Task: estimate the r2SCAN+rVV10 result for anatase TiO2 with 3 Ti replaced by Hf in a supercell of 8 formula units (single SQS, zero stress, space group P2) (remark: not checked against measurements).
Answer: effective coordination number of Ti 5.9, maximum atomic displacement of Ti relative to its ideal position 0.06 angstrom and maximum atomic displacement of O relative to its ideal position 0.12 angstrom

Task: estimate the r2SCAN+rVV10 result for perovskite SrTiO3 ((111) film clamped to the lattice of SrRuO3, space group Cc) (remark: not checked against measurements).
Answer: effective coordination number of Ti 5.9, maximum atomic displacement of Ti relative to its ideal position 0.07 angstrom and maximum atomic displacement of O relative to its ideal position 0.12 angstrom

Q: What does r2SCAN+rVV10 give for Sr3Ti2O7 (Ruddlesden-Popper) ((001) film clamped to the lattice of SrMoO3, space group Fmm2) (remark: not checked against measurements; functionals give different space groups)?
A: The effective coordination number of Ti is 5.8, the maximum atomic displacement of Ti relative to its ideal position is 0.10 angstrom and the maximum atomic displacement of O relative to its ideal position is 0.05 angstrom.

Task: estimate the r2SCAN+rVV10 result for anatase-phase TiO2 with 2 Ti replaced by Al and 2 O replaced by Cl in a cell of 8 formula units (most stable configuration found, cell and ions fully relaxed, P-1 symmetry) (remark: not checked against measurements).
Answer: effective coordination number of Ti 5.2, maximum atomic displacement of Ti relative to its ideal position 0.84 angstrom, maximum atomic displacement of O relative to its ideal position 0.77 angstrom and maximum atomic displacement of Cl relative to its ideal position 0.59 angstrom

Q: What does r2SCAN+rVV10 give for the perovskite modification of SrTiO3 ((001) film at +2% biaxial strain, space group Ima2) (remark: not checked against measurements)?
A: The effective coordination number of Ti is 5.5, the maximum atomic displacement of Ti relative to its ideal position is 0.16 angstrom and the maximum atomic displacement of O relative to its ideal position is 0.17 angstrom.

Task: estimate the r2SCAN+rVV10 result for t-Hf0.5Zr0.5O2 (space group P42/nmc) co-doped with 12.5% Al and 6.25% Ti on cation sites plus 3.12% compensating V_O per O site (zero stress, one Hf13Zr13Al4Ti2O62 special quasirandom structure (SQS)).
Answer: effective coordination number of Ti 4.7, average bond length lav of Ti 1.908 angstrom, effective coordination number of O 3.0 and average bond length lav of O 2.062 angstrom

Task: estimate the r2SCAN+rVV10 result for Ti-doped m-Hf0.5Zr0.5O2 (P21/c), 6.25 cat% Ti (polar-phase (001) in-plane lattice, ε∥ = +1%, this phase in its lowest-energy epitaxial orientation, single quasirandom Hf15Zr15Ti2O64 supercell).
Answer: effective coordination number of Ti 5.8, average bond length lav of Ti 2.019 angstrom, effective coordination number of Hf 6.8, average bond length lav of Hf 2.135 angstrom, effective coordination number of Zr 6.7 and average bond length lav of Zr 2.146 angstrom

Task: estimate the r2SCAN+rVV10 result for perovskite SrTiO3 ((001) film clamped to the lattice of SrMoO3, space group Ima2) (remark: not checked against measurements).
Answer: effective coordination number of Ti 5.6, maximum atomic displacement of Ti relative to its ideal position 0.15 angstrom and maximum atomic displacement of O relative to its ideal position 0.16 angstrom

Task: estimate the r2SCAN+rVV10 result for Ti-doped m-HfO2 (P21/c), 6.25 cat% Ti (polar-phase (111) in-plane lattice, ε∥ = +1%, this phase in its lowest-energy epitaxial orientation, single quasirandom Hf30Ti2O64 supercell) (remark: the monoclinic phase is strongly distorted).
Answer: effective coordination number of Ti 5.3, average bond length lav of Ti 1.963 angstrom, effective coordination number of Hf 6.1, average bond length lav of Hf 2.110 angstrom, effective coordination number of O 3.1 and average bond length lav of O 2.102 angstrom

Q: What does r2SCAN+rVV10 give for rutile TiO2 with 1 Ti replaced by P and 1 O by N in a supercell of 8 formula units (lowest in energy of the arrangements tried, cell shape and volume relaxed, space group P1) (remark: not checked against measurements)?
A: The effective coordination number of Ti is 5.4, the maximum atomic displacement of Ti relative to its ideal position is 0.36 angstrom, the maximum atomic displacement of O relative to its ideal position is 0.48 angstrom and the maximum atomic displacement of N relative to its ideal position is 0.39 angstrom.

Task: estimate the r2SCAN+rVV10 result for polar orthorhombic (Pca21) ZrO2 with Ti on 6.25% of the cation sites ((111) thin film under -1% biaxial strain, one quasirandom Zr30Ti2O64 supercell).
Answer: effective coordination number of Ti 6.0, average bond length lav of Ti 2.018 angstrom, effective coordination number of Zr 6.8, average bond length lav of Zr 2.137 angstrom, effective coordination number of O 3.4 and average bond length lav of O 2.126 angstrom

Task: estimate the r2SCAN+rVV10 result for perovskite SrTiO3 with 2 Y for Ti and 1 O vacancy in 8 formula units (lowest arrangement found, stress-free, space group P1) (remark: not checked against measurements).
Answer: effective coordination number of Ti 4.9, maximum atomic displacement of Ti relative to its ideal position 0.23 angstrom, mean distance between yttrium and its coordinating neighbours 2.204 angstrom, min. Y bond length 2.141 angstrom, effective coordination number of Y 5.9 and maximum atomic displacement of Y relative to its ideal position 0.15 angstrom

Task: estimate the r2SCAN+rVV10 result for Ruddlesden-Popper Sr4Ti3O10 ((001) film clamped to the lattice of SrMoO3, space group Aea2) (remark: not checked against measurements; its symmetry isn't settled).
Answer: effective coordination number of Ti 5.8, maximum atomic displacement of Ti relative to its ideal position 0.12 angstrom and maximum atomic displacement of O relative to its ideal position 0.06 angstrom

Task: estimate the r2SCAN+rVV10 result for the perovskite modification of SrTiO3 (coherent (111) epitaxy on LaNiO3, no misfit relaxation, film symmetry C2/m) (remark: not checked against measurements).
Answer: effective coordination number of Ti 6, maximum atomic displacement of Ti relative to its ideal position 0.00 angstrom and maximum atomic displacement of O relative to its ideal position 0.19 angstrom

Q: What does r2SCAN+rVV10 give for t-Hf0.5Zr0.5O2 (space group P42/nmc) co-doped with 6.25% La and 3.12% Ti on cation sites plus 1.56% compensating V_O per O site (zero stress, one Zr15Hf14La2TiO63 special quasirandom structure (SQS))?
A: The effective coordination number of Ti is 4.4, the average bond length lav of Ti is 1.887 angstrom, the effective coordination number of O is 3.3 and the average bond length lav of O is 2.143 angstrom.

Q: What does r2SCAN+rVV10 give for a perovskite SrTiO3/SrZrO3 (111) superlattice (P21/c phase, 1/3 cation-layer periodicity, no external stress) (remark: not checked against measurements)?
A: The effective coordination number of Ti is 6, the maximum atomic displacement of Ti relative to its ideal position is 0.00 angstrom, the mean distance between zirconium and its coordinating neighbours is 2.088 angstrom, the min. Zr bond length is 2.070 angstrom, the effective coordination number of Zr is 6 and the maximum atomic displacement of Zr relative to its ideal position is 0.03 angstrom.

Q: What does r2SCAN+rVV10 give for Al-substituted rutile TiO2 (8-f.u. supercell, 2 Al_Ti, 1 oxygen vacancy) (lowest-energy arrangement considered, (100) film with in-plane lattice parameters fixed to those of RuO2, SG P1) (remark: not checked against measurements; functionals give different space groups)?
A: The effective coordination number of Ti is 5.1, the maximum atomic displacement of Ti relative to its ideal position is 0.43 angstrom and the maximum atomic displacement of O relative to its ideal position is 0.28 angstrom.

Task: estimate the r2SCAN+rVV10 result for perovskite BaTiO3 ((110) film clamped to the lattice of SrRuO3, space group Amm2) (remark: not checked against measurements).
Answer: effective coordination number of Ti 5.4, maximum atomic displacement of Ti relative to its ideal position 0.16 angstrom and maximum atomic displacement of O relative to its ideal position 0.02 angstrom

Q: What does r2SCAN+rVV10 give for monoclinic (P21/c) ZrO2 with Ti on 9.38% of the cation sites (stress-free, one quasi-random Zr29Ti3O64 cell)?
A: The effective coordination number of Ti is 5.7, the average bond length lav of Ti is 2.005 angstrom, the effective coordination number of Zr is 6.7, the average bond length lav of Zr is 2.138 angstrom, the effective coordination number of O is 3.4 and the average bond length lav of O is 2.126 angstrom.

Task: estimate the r2SCAN+rVV10 result for anatase TiO2 with 3 Ge for Ti in 8 formula units (one quasi-random cell, stress-free, space group P2) (remark: not checked against measurements).
Answer: effective coordination number of Ti 6, maximum atomic displacement of Ti relative to its ideal position 0.04 angstrom and maximum atomic displacement of O relative to its ideal position 0.09 angstrom

Task: estimate the r2SCAN+rVV10 result for polar orthorhombic (Pca21) ZrO2 with Ti on 6.25% of the cation sites (stress-free, one quasi-random Zr30Ti2O64 cell).
Answer: effective coordination number of Ti 5.7, average bond length lav of Ti 2.005 angstrom, effective coordination number of Zr 6.7, average bond length lav of Zr 2.143 angstrom, effective coordination number of O 3.4 and average bond length lav of O 2.131 angstrom

Q: What does r2SCAN+rVV10 give for a perovskite SrTiO3/SrZrO3 (001) superlattice (1/1 cation-layer stacking, stress-free Pc structure) (remark: not checked against measurements)?
A: The effective coordination number of Ti is 5.4, the maximum atomic displacement of Ti relative to its ideal position is 0.16 angstrom, the mean distance between zirconium and its coordinating neighbours is 2.078 angstrom, the min. Zr bond length is 2.056 angstrom, the effective coordination number of Zr is 6 and the maximum atomic displacement of Zr relative to its ideal position is 0.04 angstrom.

Task: estimate the r2SCAN+rVV10 result for rutile-type TiO2 with 1 Be and 2 Ta substituted on the Ti sublattice per 8-formula-unit cell (lowest-energy config. found, stress = 0, SG Cm) (remark: not checked against measurements; the rutile cell is partly reconstructed).
Answer: effective coordination number of Ti 5.6, maximum atomic displacement of Ti relative to its ideal position 0.16 angstrom, mean distance between beryllium and its coordinating neighbours 1.635 angstrom, min. Be bond length 1.584 angstrom, effective coordination number of Be 3.8 and maximum atomic displacement of Be relative to its ideal position 1.57 angstrom

Q: What does r2SCAN+rVV10 give for Ga-substituted rutile TiO2 (8-f.u. supercell, 2 Ga_Ti, 1 oxygen vacancy) (lowest-energy arrangement considered, (110) film with in-plane lattice parameters fixed to those of SnO2, SG P1) (remark: not checked against measurements; for one orientation of the dopants)?
A: The effective coordination number of Ti is 4.8, the maximum atomic displacement of Ti relative to its ideal position is 0.41 angstrom and the maximum atomic displacement of O relative to its ideal position is 0.40 angstrom.